Calculated properties

compound, symmetry, functional, remark, highest-frequency Γ mode without LO–TO splitting [1/cm]
orthorhombic Ga3AlSb3N, Pmm2, r2SCAN, without LO-TO splitting, 498